First-principles data

crystal, symmetry, case, method, remark, ionization potential [eV]
Ca₂MoO₅, C2, "(100) face, 8.6 Å film", PBEsol, -, 5.40
CaZnGe, P6₃/mmc, "(112̄0) face, 8.5 Å film", PBEsol, -, 3.56
Ga₅As₂Sb₃, I4̄m2, "(100) face, 6.3 Å film", HSEsol, -, 4.99
MgCd2SSe2, Imm2, "(010) surface, 12.6 Å film", PBEsol, -, 6.06
In₄SnTe₅, I4/mmm, "(100) face, 4.4 Å film", PBEsol, -, 4.93
Ba2GeNAs, P21/m, "(010) surface, 4.2 Å film", LDA, -, 2.68
HMnCl3, -, sheet, PBEsol, -, 5.89
CuC2NH2Br, P-1, "sheet, 1 layer", HSE06+D3, -, 5.25
holmium oxyfluoride, R3̄m, "(0001) face, 6.3 Å film", HSEsol, -, 7.35
ZrBrCl, R3m, "sheet, 2 layers", r2SCAN+D3(BJ), doubtful, 4.20
ScTe₄, P4/mcc, "(100) face, 12.6 Å film", HISS+SOC, -, 5.65
Pb2SeTe, Pmmn, "(100) surface, 4.4 Å film", HSE12, -, 4.93
GeSiC2, Ama2, "(100) surface, 7.9 Å film", PBEsol, -, 4.70
CaZrO3, R3c, "(11-20) surface, 5.6 Å film", MS1, -, 5.69
Y₂CN₂O₂, P3̄m1, "(112̄0) face, 9.2 Å film", MVS, -, 4.85
K₂LaReN₄, I4̄, "(100) face, 12.1 Å film", r2SCAN+SOC, -, 4.12
Bi₂SO₆, C2/c, "(001) face, 7.8 Å film", r2SCAN, -, 6.35
LiMgH₃, R3̄, "(112̄0) face, 7.4 Å film", HSE06, -, 6.01
CoBr2, P-3m1, "sheet, 2 layers", r2SCAN+rVV10, -, 6.64
InGa2P3, C2/m, "(100) surface, 17.9 Å film", r2SCAN+D3(BJ), -, 4.79
BaMgO₂, P4/nmm, "(100) face, 7.8 Å film", PBEsol+D3, -, 4.02
β-silver gallium oxide, -, "(100) face, 13.6 Å film", r2SCAN, -, 5.66
Pt3SeS5, Cm, "sheet, 1 layer", rVV10, doubtful, 6.19
MgFeF₄, C2/c, "(001) face, 5.3 Å film", PBEsol, -, 4.22